HSE06 predicts that cobalt on the yttrium site in yttrium aluminum garnet (Y3Al5O12) (remark: this method missed its lab check on levels) has a PL FWHM (300 K, electron capture, initial charge 0) of 0.70 eV. DD-RSH-CAM predicts that platinum on the gallium site in GaAlSb2 (P-4m2, no. 115) (chemically ordered alloy) (remark: a lower state may be missing) has a PL FWHM (300 K, electron capture, initial charge 0) of 0.19 eV.